DFT results

## bare tungsten(110), MoCl5 adsorbed on a full inhibitor layer of tris(dimethylamino)(methyl)silane (bound by SiMe(NMe2)3 → SiC5H15N2* + C2H6N*; 1.3 per nm²), less one molecule per cell,, 1.48 nm² supercell
r2SCAN+rVV10 results
shortest distance from the molecule's Cl to the surface's W: 2.44 Å
shortest distance from the molecule's Mo to the surface's W: 2.69 Å
height of the precursor's Mo relative to the undisturbed layer's topmost non-H atom: -1.6 Å
total Bader charge of the adsorbed molecule: -1.97 e